Simulation summary

1. Zr2Nb2Cr6CoNi (space group P2/m): DFT-r2SCAN Zr-site bond length averaged over the 16 nearest neighbours 2.934 angstrom